DFT results

Within ωB97M-V/SMD//B3LYP-D4, hydrolytic cleavage of the silicon–oxygen bond of the SiO2 model compound Si(OH)F2-OSi(OH)3 by H3O⁺ in aqueous acid (3 additional explicit water molecules, 1 M etchant, associative mechanism) (remark: this method missed its lab check; probably too high, as the hydronium must stay beside the bond) is found to have a gas-phase electronic energy component of the Gibbs free energy of activation at 25 °C of 5.7 kJ/mol, an implicit solvation contribution to the free energy barrier at 25 °C of 7.4 kJ/mol, a contribution of the zero-point energy change to the free energy of activation at 25 °C of 1.6 kJ/mol, a thermal enthalpy component of the free energy barrier at 25 °C of -4.4 kJ/mol and a −TΔS‡ at 25 °C of 64.1 kJ/mol. amorphous InGaZnO4 with one O atom replaced by F (charge -1, as a fluoride ion, with two electrons trapped near it, with F bonded to Zn at 2.13 Å, Zn at 2.16 Å, In at 2.17 Å) was studied in r²SCAN (remark: a learned potential made the glass; in a larger cell the conduction band may take its electrons), where its harmonic wavenumber of the highest localised defect vibration (host immobilised) equals 388 cm-1 and its Bader charge of that F equals -0.81 e. Rh(CH2CCH2) adsorbed on Si-terminated MnP-type RhSi(011) (axes b < a < c) was studied in optB88-vdW//rev-vdW-DF2 (remark: the same calculation in rev-vdW-DF2 missed its lab check), where its formation energy referenced to solid Rh and gas-phase CH4 and H2 equals 3.02 eV. Randomly distributed substitutional Ge on Si sites in NiSi in Pnma, #62 (c = 3.1/100 per lattice site, or 6% relative to Si sites only) was studied in LDA on PBEsol geometries, where its N(E_F) equals 0.27 states/(eV atom). Within PBEsol, an anatase cell of 8 TiO2 units with scandium replacing 1 of the titanium atoms and 1 H in the interstices (energetically preferred among the configurations studied, no residual stress, space group No. 8 (Cm), a ≤ b (ideal anatase host axes), monodomain at 0 K with strain held fixed) (remark: the same calculation in r2SCAN+rVV10 missed its lab check) is found to have an average static dielectric constant of 48.2, a static dielectric constant along a of 59.8, a static relative permittivity along the b axis of 59.6 and a static relative permittivity along the c axis of 25.0. Within CCSD(T)//PBE0-D3(BJ), the gas-phase reaction NbHF4 → NbF3 + HF (remark: not checked against measurements; the products need a change of spin) is found to have a ΔH‡_298K for a single step of 221.1 kJ/mol. Within harmonic transition-state theory on r2SCAN+rVV10//rev-vdW-DF2, Si2Cl6* → 2 SiCl3* on Si-terminated CoSi2(111) (remark: the same calculation in rev-vdW-DF2 missed its lab check on barriers; only an estimate, as no saddle converged) is found to have a log₁₀ of the forward rate constant k_f (s⁻¹) at 200 °C of -5.9, a log₁₀ of the forward rate constant k_f (s⁻¹) at 300 °C of -2.6, a log₁₀ of the forward rate constant k_f (s⁻¹) at 400 °C of -0.3, a 300 °C reverse rate constant per site at unit coverages, log10(k/s⁻¹) of -19.2 and a log₁₀ of the surface reaction probability per collision from the gas phase at 300 °C of -15.6. The reaction [C2H3O2]* + Ru(tmm)(CO)3 → [C2H3O2]Ru(tmm)(CO)2* + CO (Ru(tmm)(CO)3 = tricarbonyl(trimethylenemethane)ruthenium) at a full inhibitor layer of acetic acid (bound by AcOH + OH* → C2H3O2* + H2O; 4.1 per nm²), less one molecule per cell, on amorphous TiO2 with 4.1×10¹⁴ OH/cm² (simulation cell cross-section 1.46 nm²) was studied in HSE06-D3(BJ)//r2SCAN+rVV10 (remark: not checked against measurements; one patch of a glass that a learned potential made), where its reaction energy with the products still adsorbed, referenced to the separated reactants equals 0.68 eV and its ΔE_rxn (separated reactants → separated products) equals 0.91 eV.